zincblende Ge₀.₅Si₀.₅, (111)-oriented surface / DFT-r2SCAN (remark: may be polar) / specific surface energy: 1.6 J m⁻²
Co₆GaGe in P4/mmm, no. 123, (100)-oriented surface / DFT-r2SCAN / specific surface energy: 1.8 J m⁻²
LiCu₃ in I4/mmm, no. 139, (213)-oriented surface / DFT-r2SCAN / specific surface energy: 1.3 J m⁻²
BiNbO4 in Pnna, (001) surface / DFT-r2SCAN / specific surface energy: 0.8 J m⁻²
Hf₄GaC₂ in Cmcm, no. 63, (130)-oriented surface / DFT-r2SCAN / specific surface energy: 1.9 J m⁻²
beta-gallia, (100)-oriented surface / DFT-r2SCAN / specific surface energy: 0.7 J m⁻²
Hf₃SnO₈ in P1, no. 1, (111)-oriented surface / DFT-r2SCAN / specific surface energy: 1.5 J m⁻²
MnCoGa in I4mm, (110) surface / DFT-r2SCAN / specific surface energy: 1.6 J m⁻²
Zn₂Sn₂Sb₃N in C2, no. 5, (001)-oriented surface / DFT-r2SCAN / specific surface energy: 0.4 J m⁻²
BaPdO₃ in Pm-3m, no. 221, (100)-oriented surface / DFT-r2SCAN / specific surface energy: 0.9 J m⁻²
YCoSi₂ in Cmcm, no. 63, (001)-oriented surface, non-spin-polarized / DFT-r2SCAN / specific surface energy: 1.6 J m⁻²
Ni₃FeSe₄ in P-43m, no. 215, (110)-oriented surface / DFT-r2SCAN / specific surface energy: 0.5 J m⁻²
Ca₃Hg in Pnma, no. 62, (110)-oriented surface / DFT-r2SCAN / specific surface energy: 0.6 J m⁻²
HfSiO₄ (hafnium orthosilicate) in I4₁/amd, no. 141, (110)-oriented surface / DFT-r2SCAN / specific surface energy: 1.5 J m⁻²
Pt2Mo-type VNi2 in Immm, (013) surface, no spin / DFT-r2SCAN / specific surface energy: 2.8 J m⁻²
Ba3Y4O9 in R32, (10-17) surface / DFT-r2SCAN / specific surface energy: 1.0 J m⁻²
chalcopyrite magnesium germanium diarsenide, (110)-oriented surface / r2SCAN+rVV10 / specific surface energy: 0.8 J m⁻²
TiMo5 in C2/m, (40-1) surface / DFT-r2SCAN / specific surface energy: 3.1 J m⁻²
Ba2Ir3O9 in I23, (111) surface / DFT-r2SCAN / specific surface energy: 1.1 J m⁻²
MoPt2-type VPt₂, (001)-oriented surface / DFT-r2SCAN / specific surface energy: 2.2 J m⁻²
MgZr4O9 in C2/m, (311) surface / DFT-r2SCAN / specific surface energy: 1.1 J m⁻²
tetragonal silicon(IV) sulfide, (310)-oriented surface / DFT-r2SCAN / specific surface energy: 0.7 J m⁻²
chalcopyrite BeGeAs₂, (102)-oriented surface / r2SCAN+rVV10 / specific surface energy: 1.1 J m⁻²
BiCuOTe (bismuth copper oxytelluride) in P4/nmm, no. 129, (101)-oriented surface / r2SCAN+rVV10 / specific surface energy: 0.6 J m⁻²
ZrCuGe2 in P4/nmm, (103) surface / DFT-r2SCAN / specific surface energy: 1.5 J m⁻²
zircon-type ScPO4 in I41/amd, (310) surface / DFT-r2SCAN / specific surface energy: 0.9 J m⁻²
GaAs (gallium(III) arsenide), (331)-oriented surface / r2SCAN+rVV10 (remark: may be polar) / specific surface energy: 1.1 J m⁻²; vs measured: GaAs (F-43m): surface energy 0.76 J/m² (single crystal, (110) face, double cantilever beam)
ordered Mg₀.₅Zn₀.₅Se in I-42d, no. 122, (102)-oriented surface / DFT-r2SCAN / specific surface energy: 0.5 J m⁻²
KBaHg₆ in P-6m2, no. 187, (0001)-oriented surface / DFT-r2SCAN / specific surface energy: 0.4 J m⁻²
ZrFe₄Si₂ in Pnnm, no. 58, (010)-oriented surface / DFT-r2SCAN / specific surface energy: 2.3 J m⁻²
B2 CaCd in Pm-3m, no. 221, (211)-oriented surface / DFT-r2SCAN / specific surface energy: 0.8 J m⁻²
Cu4Al in P213, (110) surface / DFT-r2SCAN / specific surface energy: 1.7 J m⁻²